First-principles data

* Sr2FeSbO6 (C2/m): r²SCAN+rVV10 (remark: or more) largest principal value of the conduction-band effective mass tensor 50 m_0, hole effective mass in the heaviest direction 50 m_0
* monoclinic AlNbO4: r²SCAN+rVV10 (remark: or more) largest principal value of the conduction-band effective mass tensor 50 m_0
* Pb3Ti2O7 (I4/mmm): r²SCAN (remark: or more) largest principal value of the conduction-band effective mass tensor 50 m_0